DFT results

diamond cubic Si [#227], C(i)–Pt(Si) pair, net spin 0 μB at charge 0 and 1 μB at charge -1, in a metastable form at charge -1 by DD-r²SCAN (remark: the same atoms are lower as another defect; the spin is unsure; such barriers missed their lab check, and real ones can be far lower) -> Marcus electron-capture barrier, q = 0 0.68 eV, activation barrier for capture of a hole at charge -1, Marcus model 1.80 eV